Calculated properties

O-covered Ir(111) (0.25 ML, fcc sites, 2×2), surface Ir atom (bonded to O and 9 Ir, and to Sn of the adsorbate; 1.2 Å below the adsorbate-free surface's top heavy atom) beside intact adsorbed Sn(NMe2)4, at a coverage of 0.98/nm²
functional: r2SCAN on r2SCAN+rVV10 geometries
remark: partly dissociated, with a bond stretched by over 18%
ground-state Bader charge of Ir: 0.01 e
Bader atomic charge q(Ir) in the core-hole final state, hole charge counted: -0.14 e